Calculations on a Zn atom (neighbours O at 1.93, 1.93 and 2.02 Å; nearest metal Zn at 2.74 Å; 1.94 Å from the defect) at an O vacancy (charge +1; the missing O was bonded to 4 Zn; nearest metals Zn at 1.9 Å, Zn at 1.9 Å, Zn at 2.0 Å, Zn at 2.1 Å and Zn at 3.5 Å) in amorphous In-Zn mixed oxide with a molar In-to-Zn ratio of 1:5 with r²SCAN (remark: not checked against measurements; a learned potential made the glass; it may ionize in a larger cell; the isotropic part lacks core polarization; this form is never the stable one in HSE06) yield a ⁶⁷Zn isotropic hf coupling of 144 MHz, a ⁶⁷Zn hyperfine principal value (smallest in magnitude) of 135 MHz, an intermediate-magnitude principal value of the ⁶⁷Zn hyperfine tensor of 138 MHz and a ⁶⁷Zn HFC tensor principal value of greatest magnitude of 159 MHz.

Calculations on an In atom (bonded to 3 C, and to Si of the surface) of intact adsorbed InMe3 on p(2×2) asymmetric-dimer reconstruction of clean Si(100) (adsorbed at an areal density of 0.85/nm²) with r2SCAN+rVV10 (remark: at best metastable, as a reacted form is lower) yield a d_min(In–C) of 2.18 Å, an In-C bond length (max) of 2.21 Å, a bond length between adsorbate In and surface Si of 2.83 Å and a vertical distance above the highest heavy atom of the adsorbate-free surface of 2.3 Å.

Calculations on an O atom (bonded to 2 In, 1 Ga and 1 Zn; 3.36 Å from the defect) at an O vacancy (charge 0; the missing O was bonded to 1 In, 1 Ga and 1 Zn; nearest metals Ga at 1.4 Å, In at 1.8 Å, Zn at 2.0 Å, In at 3.6 Å and In at 3.8 Å) in amorphous indium gallium zinc oxide with an atomic ratio of In:Ga:Zn = 2:1:1 with r²SCAN (remark: such values missed their lab check; a learned potential made the glass) yield a C_Q(¹⁷O) of 1.11 MHz and an EFG tensor asymmetry of 0.79.

Calculations on gaseous Nb((CH3)3CN)(N(CH3)2)3 with PBE0-D3(BJ) yield a distance from the Nb centre to the nearest N ligand atom of 1.763 Å, a longest Nb–N distance, centre to ligand of 2.015 Å, a Knizia IAO charge on the central Nb atom of 1.36 e and a Bader charge of the central Nb atom of 2.40 e.

Calculations on hydrolytic cleavage of the silicon–oxygen bond of the SiO2 model compound SiF3-OSiH3 by H3O⁺ in aqueous acid (3 additional explicit water molecules, 1 M etchant, associative mechanism) with PBE0-D3(BJ)/SMD//B3LYP-D4 (remark: this method missed its lab check; probably too high, as the hydronium must stay beside the bond) yield a relative Gibbs energy of intermediate 3 (adduct, 25 °C, separated reactants = 0) of 56.9 kJ/mol, a ΔG(TS4) vs. separated reactants (Si–O cleavage, 25 °C) of 65.9 kJ/mol and a free energy of the product complex with respect to the isolated reactants at 25 °C of 51.0 kJ/mol.

With r2SCAN on r2SCAN+rVV10 geometries, we obtain for an N atom (in C6H19N2Si, which has no bond to the surface; bonded to 2 C and Si) of reacted SiMe2(NMe2)2 (turned into C6H19N2Si (with H from the slab, with no bond to the surface)) on 1 ML H(fcc)/Ru(0001) (adsorbed at an areal density of 0.99/nm²) (remark: other products may be lower) a net Bader charge of the nitrogen atom in the ground state of -1.60 e.

With ωB97M-V//ωB97X-D3(BJ), we obtain for the gas-phase dissociation GaMe(OMe)2⁺ (rearranged) → Ga(OMe)2 + CH3⁺ (remark: not checked against measurements) a dissociation energy at 0 K of 4.47 eV.

Calculations on the reaction O(surface) + 2 HCl(g) → 2 Cl(surface) + H2O(g) on initially bare α-Al2O3(0001), after replacing 2.9 O per nm² by 2 Cl each (1.37 nm² cell) with (RPA+rSE)@PBEsol//r2SCAN+rVV10 (remark: not checked against measurements) yield an average reaction energy from zero to this coverage of -1.27 eV.

With r2SCAN+rVV10, we obtain for a C atom (bonded to 3 H and Al; one of 2 alike) of intact adsorbed AlMe2(OiPr) on α-cristobalite SiO2(101) with 2.4 OSiMe3 and 2.4 OH per nm² (coverage 0.61 per nm²) (remark: one of several forms of this termination) a r(C-H) of 1.09 Å, a r(C-Al) of 1.95 Å and a vertical distance above the highest heavy atom of the adsorbate-free surface of -2.2 Å.

Calculations on CH3OH/Co(0001) with optB88-vdW//rev-vdW-DF2 (remark: the same calculation in rev-vdW-DF2 missed its lab check) yield an adsorption energy E_ads (negative = bound) of -0.61 eV and a formation energy relative to CH4(g), H2O(g) and H2(g) of 0.54 eV.

Calculations on P42/nmc-phase Hf0.5Zr0.5O2 whose cation sites are 6.25% La and whose O sites are 1.56% vacant, the vacancies compensating the dopant (polar-phase (111) in-plane lattice, ε_∥ = +1%, this phase in its lowest-energy epitaxial orientation, single quasirandom Hf15Zr15La2O63 supercell) with r2SCAN+rVV10 (remark: the tetragonal cell is distorted, and is tetragonal only on average) yield a volume per cation site of 34.38 Å^3 and an average in-plane stress (positive = tensile, negative = compressive) of 1.8 GPa.

Calculations on a Ti atom (bonded to 4 F, and to Ni of the surface) of intact adsorbed TiF4 on bare NiAl(110) surface (adsorbed at an areal density of 1.08/nm²) with PBEsol ΔSCF on r2SCAN+rVV10 geometries (remark: not checked against measurements; less sure for a transition metal in a compound) yield a work-function-corrected Ti 2p3/2 binding energy shift vs. Ti with 4 bonded F neighbours in TiF4 vapour (Φ of the adsorbate-free surface added) of -6.47 eV.

Calculations on wurtzite GaN with B on 8.33% of the cation sites ((0001) film at +2% biaxial strain, one quasi-random Ga44B4N48 cell, single domain) with GGA-PBEsol (remark: not checked against measurements) yield a piezoelectric stress coefficient e33 of 0.92 C/m2, a piezoelectric stress coefficient e31 of -0.20 C/m2, a piezoelectric stress coefficient e15 of -0.13 C/m2 and a thin-film piezoelectric stress constant e31,f (clamped) of -0.42 C/m2.

With ωB97M-V//ωB97X-D3(BJ), we obtain for the reaction InHCl(g) → InH(g) + Cl(g) (remark: not checked against measurements) a bond dissociation energy D_0 of 2.71 eV.

With r²SCAN, we obtain for a Zn atom (bonded to 4 O; 2.44 Å from the defect) at interstitial H (charge +1; as a hydroxyl; nearest metals Ga at 2.3 Å, Zn at 2.4 Å, Ga at 2.5 Å, Zn at 2.7 Å and Ga at 2.9 Å) in amorphous indium gallium zinc oxide with an atomic ratio of In:Ga:Zn = 1:2:1 (remark: such values missed their lab check; a learned potential made the glass) a ⁶⁷Zn quadrupolar coupling constant C_Q of 21.5 MHz and an EFG tensor asymmetry of 0.47.

With HSE06 (relaxed in HSE06), we obtain for H interstitial in amorphous Ga-Zn-O (Ga:Zn = 1:5) (simulation cell of 150 atoms, sample ID 6) (remark: a learned potential made the glass; not checked against measurements; the RPA puts such levels lower in energy; corrected for the glass's own relaxation) a charge transition level ε(+1/-1) below the CBM using the lowest-energy site of each charge state (-1 state restricted to the hydride) of -0.80 eV and an E_c − E(+1/-1), lowest-energy site for each charge state of -0.69 eV.

Calculations on interstitial O in amorphous In-Ga oxide (In:Ga = 3:1) (at a site where it rests at charge 0 as a peroxide ion, with O bonded to Ga at 1.90 Å, In at 2.24 Å, In at 2.45 Å, and O bonded to In at 2.18 Å, In at 2.28 Å) with r²SCAN (remark: a learned potential made the glass; not checked against measurements, and a related check on crystals missed; a single hole may be bound too weakly; one site in one model) yield an effective electron–electron correlation energy U of -0.72 eV.

Calculations on SiClF3 on Si-terminated RhSi(011) in the MnP structure, indexed with b < a < c with detailed balance with unit sticking on rev-vdW-DF2 (remark: this method missed its lab check on binding energies) yield a log10(k_d/s⁻¹) for desorption at 200 °C of 13.0, a log10(k_d/s⁻¹) for desorption at 300 °C of 13.3 and a log10(k_d/s⁻¹) for desorption at 400 °C of 13.6.

Calculations on aluminum [Fm-3m] (under [110] uniaxial tensile stress) with r²SCAN yield an elastic strain energy per atom under a tensile strain of 15% of 66.5 meV/atom and an elastic strain energy per atom under a tensile strain of 17.5% of 80.2 meV/atom.

With r2SCAN+rVV10//rev-vdW-DF2, we obtain for *SiHF2 → *SiF2 + *H over Mo(321) (remark: the same calculation in rev-vdW-DF2 missed its lab check) an activation barrier relative to the adsorbed reactant of 0.17 eV.

With ωB97M-V/SMD//B3LYP-D4, we obtain for the fourth intermediate in the aqueous cleavage of the Si-O bond of Si(OH)F2-OSiH3 (a cluster model of SiO2) by F⁻ (6 further explicit waters, etchant at 1 mol/L, associative path; at this point: adduct) a Si(central)–O(leaving) Wiberg index of 0.33, an IAO net charge q(Si) of the central atom of 1.93 e and an IAO atomic charge on the departing O atom of -0.85 e.

Calculations on In in place of one Sc atom 0.2 Å below the Al/Sc-terminated Al3Sc(111) surface (In relaxes off the site) with rev-vdW-DF2 yield an In height above the topmost atoms of the clean surface of 0.70 Å, an In offset from the lattice site of 0.94 Å, a shortest In–Al distance of 3.02 Å, a Bader effective charge of In of -0.19 e and a maximum host-atom displacement Δr_max of 0.11 Å.

Calculations on a vacancy of In in InGaZnO4 [P2/m] (Ga and Zn ordered in rows, charge 0, spin 1/2, on the In site with 6 O at a mean 2.19 Å, about C1 symmetry, nucleus: O with 1 O at 1.31 Å and 1 In at 2.41 Å, part of the defect and with the most spin) with r2SCAN on HSE06 geometries (remark: the state is in doubt) yield an integrated spin magnetization in the atom's Voronoi volume of 0.484 electrons.

Calculations on an Al antisite on the N site (Al_N) in wurtzite aluminum nitride [P63mc] (charge -1, spin 1/2, about Cs symmetry, nucleus: Al with 4 N at 1.86 to 1.90 Å, 4.84 Å from the atom with the most spin, mean of 2 alike) with DD-PBE0 on HSE06 geometries yield a quadrupole coupling constant C_Q(²⁷Al) of 2.78 MHz and an integrated spin magnetization in the atom's Voronoi volume of 0.007 electrons.